Computed values

Q: What does r2SCAN+rVV10 give for the reaction RuCp2 → C10H9Ru* + H* (by C-H scission; RuCp2 = bis(cyclopentadienyl)ruthenium) at a full inhibitor layer of butanethiol (bound by BuSH → C4H9S* + ½ H2; 5.7 per nm²), less one molecule per cell, on clean (0001) facet of Ru (in-plane cell area 1.57 nm²) (remark: not checked against measurements; an unconfirmed saddle)?
A: The E_TS relative to the separated reactants is 0.65 eV, the E_a from the adsorbed state is 1.23 eV and the shift of the transition-state energy by the inhibitor, inhibited less uninhibited surface, each at its best site is 2.73 eV.

Q: What does r2SCAN+rVV10 give for the reaction Hf(NEtMe)4 → C12H31HfN4* + H* (by C-H scission; Hf(NEtMe)4 = tetrakis(ethylmethylamido)hafnium) at a full inhibitor layer of acetylacetone (enol) (bound by Hacac → C5H7O2* + ½ H2; 2.7 per nm²) on clean (111) facet of Cu (in-plane cell area 1.48 nm²) (remark: not checked against measurements; the inhibitors move aside, over an unknown barrier)?
A: The E_TS relative to the separated reactants is 0.58 eV, the E_a from the adsorbed state is 1.75 eV and the shift of the transition-state energy by the inhibitor, inhibited less uninhibited surface, each at its best site is 1.90 eV.

Task: estimate the r2SCAN+rVV10 result for the reaction Ru(EtCp)(dmpd) → Ru(EtCp)* + dmpd* (Ru(EtCp)(dmpd) = (2,4-dimethylpentadienyl)(ethylcyclopentadienyl)ruthenium) at a full inhibitor layer of butylphosphonic acid (bound by BuPO3H2 → PC4H10O3* + ½ H2; 5.6 per nm²), less one molecule per cell, on bare TiN(100) (1.78 nm² cell) (remark: not checked against measurements; a surface atom is drawn up, over an unknown barrier; from a constrained structure, not a true saddle; its electronic state is in doubt).
Answer: E_TS relative to the separated reactants 7.29 eV, E_a from the adsorbed state 7.93 eV and shift of the transition-state energy by the inhibitor, inhibited less uninhibited surface, each at its best site 7.20 eV

Task: estimate the HSE06-D3(BJ)//r2SCAN+rVV10 result for the reaction [C4H8O]* + Mo(CO)6 → [C4H8O]Mo(CO)5* + CO at a full inhibitor layer of butanal (bound by butanal → C4H8O*; 0.9 per nm²) on amorphous Si3N4 with 4.3 NH2 and 4.3 NH per nm² (1.16 nm² cell) (remark: not checked against measurements; a higher saddle may lie on the way; from a constrained structure, not a true saddle; its edge-sharing tetrahedra may be unusually reactive; one patch of a glass that a learned potential made; the slab has a lower form).
Answer: E_TS relative to the separated reactants 1.97 eV and E_a from the adsorbed state 2.66 eV

Task: estimate the rev-vdW-DF2//r2SCAN+rVV10 result for the reaction [C5H13O2Si]* + Ru(PhEt)(Et-chd) → [C5H13O2Si]Ru(PhEt)* + Et-chd (Ru(PhEt)(Et-chd) = (1-ethyl-1,4-cyclohexadiene)(ethylbenzene)ruthenium) at a full inhibitor layer of trimethoxy(propyl)silane (bound by Si(nPr)(OMe)3 + H* → SiC5H13O2* + CH4O; 2.8 per nm²), less one molecule per cell, on amorphous SiO2 surface bearing 4.1 OH groups per nm² (in-plane cell area 1.45 nm²) (remark: not checked against measurements; from a constrained structure, not a true saddle; one patch of a glass that a learned potential made; the constraint may raise the top; the products lie above the transition state; the slab has a lower form).
Answer: E_TS relative to the separated reactants 2.21 eV

Q: What does optB88-vdW//r2SCAN+rVV10 give for the reaction O-[C3H9Si]* + HfI4 → O-HfI3* + [C3H9Si]I at a full inhibitor layer of (dimethylamino)trimethylsilane (bound by SiMe3(NMe2) + H* → SiC3H9* + C2H7N; 2.5 per nm²), less one molecule per cell, on amorphous HfO2 surface bearing 6.7 OH groups per nm² (in-plane cell area 1.19 nm²) (remark: not checked against measurements; one patch of a glass that a learned potential made)?
A: The E_TS relative to the separated reactants is 0.02 eV, the E_a from the adsorbed state is 1.27 eV, the reaction energy to the adsorbed products, relative to the separated reactants is -1.07 eV and the overall reaction energy, separated reactants to separated products is -0.47 eV.

Task: estimate the rev-vdW-DF2//r2SCAN+rVV10 result for the reaction [S]* + HfCp(NMe2)3 → NMe2* + [S]Hf(C5H5)(NMe2)2* (HfCp(NMe2)3 = (cyclopentadienyl)tris(dimethylamido)hafnium) at a full inhibitor layer of butanethiol (bound by BuSH → C4H9* + S* + ½ H2; 2.7 per nm²) on clean (110) facet of W (in-plane cell area 1.48 nm²) (remark: not checked against measurements; from a constrained structure, not a true saddle).
Answer: E_TS relative to the separated reactants 1.38 eV and E_a from the adsorbed state 2.19 eV

Task: estimate the optB88-vdW//r2SCAN+rVV10 result for the reaction MoO2Cl2 → MoO2Cl* + Cl* at a full inhibitor layer of 3-hexyne (bound by hexyne → C6H9* + H*; 2.6 per nm²), less one molecule per cell, on bare TiSi2 (C54) (001) (in-plane cell area 1.57 nm²) (remark: not checked against measurements; its electronic state is in doubt; the slab has a lower form).
Answer: E_TS relative to the separated reactants -3.27 eV, E_a from the adsorbed state 1.23 eV and reaction energy to the adsorbed products, relative to the separated reactants -3.54 eV

Q: What does PBE0-D3(BJ) on r2SCAN+rVV10 geometries give for the reaction Si-C + NH3 → Si-NH2 + H-C of one molecule with one Si-C bond in H-free amorphous silicon oxycarbide with 9 at.% C (Si42C10O64 model) (single typical site, bond length 1.97 Å, target Si coordination: 3 O and 1 C, leaving C coordination: 4 Si, angles to the bond at C: 100°, 110°, 111°) (remark: barely checked against measurements; the glass is a bond-switching model; probably about 0.2 eV too low, to judge by coupled cluster on molecules)?
A: The E_TS (vs. free gas + empty glass) is 3.25 eV.

Q: What does r2SCAN+rVV10 give for the reaction [C5HF6O2]* + MoCl5 → Cl* + [C5HF6O2]MoCl4 at a full inhibitor layer of hexafluoroacetylacetone (enol) (bound by Hhfac + OH* → C5HO2F6* + H2O; 2.7 per nm²), less one molecule per cell, on amorphous Al2O3 surface bearing 7.2 OH groups per nm² (in-plane cell area 1.11 nm²) (remark: not checked against measurements; from a constrained structure, not a true saddle; one patch of a glass that a learned potential made; the slab has a lower form; the true top may be higher)?
A: The E_TS relative to the separated reactants is 0.47 eV and the E_a from the adsorbed state is 1.49 eV.

Q: What does optB88-vdW//r2SCAN+rVV10 give for the reaction [C5H13O2Si]* + Ru(EtCp)2 → EtCp* + [C5H13O2Si]Ru(EtCp)* (Ru(EtCp)2 = bis(ethylcyclopentadienyl)ruthenium) at a full inhibitor layer of trimethoxy(propyl)silane (bound by Si(nPr)(OMe)3 → SiC5H13O2* + CH2O* + ½ H2; 2.0 per nm²) on clean (110) facet of Mo (in-plane cell area 1.54 nm²) (remark: not checked against measurements; from a constrained structure, not a true saddle)?
A: The E_TS relative to the separated reactants is 3.27 eV and the E_a from the adsorbed state is 4.24 eV.

Q: What does HSE06-D3(BJ)//r2SCAN+rVV10 give for the reaction O-H* + Ru(EtCp)2 → O-Ru(EtCp)* + EtCpH (Ru(EtCp)2 = bis(ethylcyclopentadienyl)ruthenium) at a full inhibitor layer of butylphosphonic acid (bound by BuPO3H2 + OH* → PC4H10O3* + H2O; 3.4 per nm²) on amorphous TiO2 surface bearing 4.1 OH groups per nm² (in-plane cell area 1.46 nm²) (remark: not checked against measurements; from a constrained structure, not a true saddle; its electronic state is in doubt; one patch of a glass that a learned potential made)?
A: The E_TS relative to the separated reactants is 7.89 eV, the E_a from the adsorbed state is 8.80 eV and the shift of the transition-state energy by the inhibitor, inhibited less uninhibited surface, each at its best site is 7.55 eV.

Task: estimate the rev-vdW-DF2//r2SCAN+rVV10 result for the reaction C6H6N* + H2 → aniline + H* at a full inhibitor layer of aniline (bound by aniline + OH* → C6H6N* + H2O; 3.6 per nm²) on Co native oxide surface model: wurtzite CoO(0001), 5.7 OH/nm², all bridging (in-plane cell area 1.40 nm²) (remark: r2SCAN+rVV10 missed its lab check on layers' densities and losses; the reference surface relaxed to a lower form; the surface rearranged as it relaxed; this method nearly closes the oxide's gap).
Answer: E_TS relative to the separated reactants 0.37 eV, reaction energy to the adsorbed products, relative to the separated reactants -0.08 eV, overall reaction energy, separated reactants to separated products 0.55 eV and byproduct desorption energy, E_des 0.63 eV

Task: estimate the HSE06-D3(BJ)//r2SCAN+rVV10 result for the reaction [C4H9S]* + Ru(EtCp)2 → EtCp* + [C4H9S]Ru(EtCp) (Ru(EtCp)2 = bis(ethylcyclopentadienyl)ruthenium) at a full inhibitor layer of butanethiol (bound by BuSH + OH* → C4H9S* + H2O; 3.1 per nm²) on amorphous Ta2O5 surface bearing 4.7 OH groups per nm² (in-plane cell area 1.27 nm²) (remark: not checked against measurements; from a constrained structure, not a true saddle; one patch of a glass that a learned potential made; the slab has a lower form).
Answer: E_TS relative to the separated reactants 2.29 eV and E_a from the adsorbed state 3.16 eV

Task: estimate the HSE06-D3(BJ)//r2SCAN+rVV10 result for the reaction OH* + Hacac → acac* + H2O (Hacac = acetylacetone (enol)) on amorphous MoO3 surface bearing 4.1 OH groups per square nanometer, a model of the native oxide on Mo metal (in-plane cell area 1.46 nm²) (remark: r2SCAN+rVV10 missed its lab check on barriers; one patch of a glass that a learned potential made).
Answer: E_TS relative to the separated reactants -0.51 eV